Computed values

With r2SCAN meta-GGA, we obtain for V3Pd4 (space group P6/mmm) an unscreened Drude plasma energy of 4.58 eV, a minimum Drude plasma frequency over polarization directions of 4.47 eV, a ħω of the lowest plasmon of 11.36 eV, a plasmonic FOM (−Re ε/Im ε) at 633 nm of 0.15, a solar energy absorption of an opaque layer of 35 % and a daylight transmission at 10 nm thickness of 16 %.

With r2SCAN meta-GGA, we obtain for MoCrIr6 (space group P-6m2) a color coordinate L* of 83, a CIE a* of -2, a colour coordinate b* of -2 and a chroma C* of 2.

With r²SCAN+U, we obtain for 3R-cuprous ferrite a Curie-Weiss temperature θCW of -43 K.

With r2SCAN meta-GGA, we obtain for tetragonal YSc2SnN (space group P4/mmm, tetragonal) a wavelength of the reflectance dip of 540 nm and a dip reflectivity R_dip of 32 %.

With r2SCAN meta-GGA, we obtain for tetragonal Cu5AuGa2 (space group I4/mmm, tetragonal) a volume-normalized absorption cross section of a small nanosphere in water (400–700 nm) of 24 μm²/μm³ and a volume-normalized absorption cross section of a small nanosphere in water (700–1350 nm) of 2.8 μm²/μm³.

With r²SCAN+rVV10, we obtain for C10H18Al2N2O12 (space group C2) an electron effective mass m* of 5.10 m_e.

With r²SCAN shifted to the HSE06 gap + SOC, we obtain for PbHF3 (space group P21/m) a refractive index n for 589 nm light polarised at 26° to the c axis of 1.76, a nb(589 nm) of 1.78 and a RI at 589 nm (vibration direction 13° from a) of 1.82.

Calculations on orthorhombic ordered ZrSe0.5S1.5 (space group Pmn21, orthorhombic) with r²SCAN+rVV10 yield an electric field gradient Vzz at Se of 0.76 ×10²¹ V/m² and an EFG asymmetry parameter η at the Se site of 0.45.

With r²SCAN+rVV10, we obtain for rhombohedral Tl4Dy3YS8 (space group R-3m, rhombohedral) a Dy–S nearest-neighbor distance of 2.74 Å, an Y–S nearest-neighbor distance of 2.75 Å and a Tl–S nearest-neighbor distance of 3.21 Å.

Calculations on Y3Ni8Zn (space group R3m) with r2SCAN meta-GGA yield an electric field gradient Vzz at Zn of -1.13 ×10²¹ V/m², an EFG asymmetry parameter η at the Zn site of 0.00, a modulus of the zinc nuclear quadrupole coupling e²Qq/h of 3.34 MHz and a max. NQR freq. (Zn) of 1.00 MHz.

Calculations on monoclinic C13H16O4S2 (space group P21, monoclinic) with r²SCAN+rVV10 yield a density of states effective mass for electrons of 14 m_e, a conduction-band effective DOS at 300 K of 1.3e+21 cm^-3, an energy difference between the first and second conduction bands of 0.00 eV, a hole effective mass of 11 m_e, a m*_DOS,h of 15 m_e and a valence band effective density of states Nv at 300 K of 1.4e+21 cm^-3.

Calculations on tetragonal TaNb2 (space group I4/mmm, tetragonal) with r2SCAN meta-GGA yield an Im ε_inter at ħω = 3 eV of 20 and an Im ε_inter at ħω = 5 eV of 24.

With r2SCAN meta-GGA, we obtain for trigonal ZnHfN2 (space group P3m1, trigonal) a conduction-band effective mass parallel to the ab plane of 0.75 m_e and an effective mass of electrons along the crystallographic c axis of 4.3 m_e.

With r²SCAN+rVV10, we obtain for monoclinic MgZn2Br6 (space group C2/c, monoclinic) an E_hull of 34 meV atom⁻¹, a cohesion energy of 2.77 eV atom⁻¹ and a ρ of 4.32 g/cm^3.

Calculations on triclinic Dy2Te4SO14 (space group P-1, triclinic) with r²SCAN shifted to the HSE06 gap (remark: 4f levels left out) yield an E_onset (direct absorption, α = 1/μm) of 5.00 eV, a calculated optical absorption onset relative to Eg of 0.09 eV, an E_onset (direct absorption, α = 10/μm) of 5.25 eV, a direct contribution to the absorption coefficient at 589 nm of 0.00 per μm and a theoretical maximum power conversion efficiency of a 0.5 μm thick solar cell from direct absorption of 0.0 %.

With r2SCAN meta-GGA, we obtain for triclinic Y2S6O21 (space group P-1, triclinic) a S–O nearest-neighbor distance of 1.42 Å and an Y–O nearest-neighbor distance of 2.30 Å.